Calculated properties

compound; space group; method; result
Ru11Co; Pmm2; SevenNet-0 (machine-learned potential); volume 13.8 A^3/atom
GeBi2Se2Te2; Imm2; HSE06; calculated E_gap 0.33 eV